Calculated properties

orthorhombic CoNiGe4 [Fmmm], Al_Ge defect, 1 in every 16 substituted
functional: HSE06
ΔE_sub: -0.80 eV

orthorhombic MgAl2O4 (magnesium aluminium oxide) [Cmcm], Bi_Mg defect, 1 in every 10 substituted
functional: LDA
remark: doubtful: it includes the strain energy of another functional's geometry
ΔE_sub: 9.52 eV

Mn3Co [P63/mmc], Fe substituting for Mn, 1 in 18
functional: r²SCAN
ΔE_sub: 0.14 eV

monoclinic K3BAs2 [C2/c], P_As defect, 1 in every 8 substituted
functional: GGA-PBEsol
ΔE_sub: -0.18 eV

cubic CuBC4N4 (copper(I) tetracyanoborate) [P-43m], Hf_Cu defect, 1 in every 4 substituted
functional: r²SCAN
ΔE_sub: 0.68 eV

GeCu2O4 [C2/c], B substituting for Ge, 1 in 4
functional: GGA-PBEsol
remark: doubtful: it relaxed to a cell whose proportions differ from the given one's by over 8%
ΔE_sub: -0.24 eV

tetragonal ordered MgIn4.5Ga0.5 [P4/mmm], Zn_Mg defect, 1 in every 4 substituted
functional: GGA-PBEsol
ΔE_sub: 0.63 eV

lacunar spinel V4AlS8 [F-43m], Br_S defect (4-fold site), 1 in every 16 substituted
functional: BLYP
remark: doubtful: it includes the strain energy of another functional's geometry
ΔE_sub: -0.54 eV

Li2HfCl6 (lithium hexachlorohafnate), S_Cl defect in a sheet, 1 in every 24 substituted
functional: r²SCAN+D3(BJ)
remark: doubtful: it includes the strain energy of another functional's geometry
ΔE_sub: 3.08 eV

tetragonal LaCo2SiP [I4mm], C_P defect, 1 in every 5 substituted
functional: PET-OMat-S (machine-learned potential)
ΔE_sub: 2.65 eV

monoclinic Ti5Nb3CN7 [Cm], Bi_Ti defect (site 3 of 4), 1 in every 10 substituted
functional: r²SCAN
ΔE_sub: 8.53 eV

orthorhombic Ca2Zn3Ga4Si [C222], Li_Ga defect (site 2 of 3), 1 in every 12 substituted
functional: GGA-PBEsol
ΔE_sub: 0.25 eV

trigonal In3Al3P2As4 [P3m1], Ge_P defect (next to 4 Al), 1 in every 6 substituted
functional: BEEF-vdW
remark: doubtful: it includes the strain energy of another functional's geometry
ΔE_sub: 1.71 eV

tetragonal Ba4Ca5 [I4/mmm], La_Ba defect, 1 in every 12 substituted
functional: GGA-PBEsol
ΔE_sub: 0.52 eV

monoclinic Ti2Mo3Si4 [P2_1/c], In_Si defect (next to 4 Mo, 1 Si and 4 Ti), 1 in every 16 substituted
functional: r²SCAN+SOC
remark: doubtful: it includes the strain energy of another functional's geometry
ΔE_sub: 2.06 eV

In3AlAs4 [R-3m], Pb substituting for In (site 2 of 2), 1 in 12
functional: r²SCAN
ΔE_sub: 0.39 eV

CuAu-ordered copper aluminum selenide, Ni_Cu defect, 1 in every 8 substituted
functional: rVV10
ΔE_sub: 0.43 eV

trigonal ZrOsAs [P31m], P_As defect (next to 6 Os and 3 Zr), 1 in every 9 substituted
functional: PET-MAD-S 1.6 (machine-learned potential)
ΔE_sub: -1.00 eV

tetragonal ordered Ta0.5Nb0.5W [P4/mmm], Hf_Ta defect, 1 in every 8 substituted
functional: GGA-PBEsol
ΔE_sub: 0.63 eV

rhombohedral AgNi2AsO6 [R3], Pb_Ag defect, 1 in every 4 substituted
functional: SOGGA
remark: doubtful: it includes the strain energy of another functional's geometry
ΔE_sub: -1.28 eV

pyrite-type palladium dinitride, F_N defect, 1 in every 32 substituted
functional: r²SCAN+D3(BJ)
remark: doubtful
ΔE_sub: -0.22 eV

orthorhombic Sr2PtZn7 [C222], Au_Zn defect (site 4 of 5), 1 in every 21 substituted
functional: HSE06
remark: doubtful
ΔE_sub: -0.86 eV

orthorhombic ordered ScSe0.25S0.75 [Cmmm], Cl_S defect (site 1 of 2), 1 in every 12 substituted
functional: SOGGA
remark: doubtful: it includes the strain energy of another functional's geometry
ΔE_sub: 1.89 eV

orthorhombic TiCoGe [Pnma], Ga_Ge defect, 1 in every 8 substituted
functional: rev-vdW-DF2
remark: doubtful: it includes the strain energy of another functional's geometry
ΔE_sub: 0.56 eV